TaCrSi (P-62m, #189) by r²SCAN -> average net Bader charge per Ta atom 1.03 e, average net Bader charge per Cr atom 0.22 e, average net Bader charge per Si atom -1.25 e
NbPd2Cu (I4/mmm, #139) by r²SCAN -> Im ε_inter at ħω = 3 eV 23, Im ε_inter at ħω = 5 eV 8.0
EuReH9 (P63/mmc, #194) by r²SCAN -> volume 8.7 Å³/atom
CaIrAs (I41md, #109) by r²SCAN -> modulus of elasticity in shear 32.1 GPa, Young's modulus 87.5 GPa, Poisson's ratio ν 0.36, density ρ 8.10 g cm⁻³, bulk modulus of elasticity 102 GPa, AU 0.39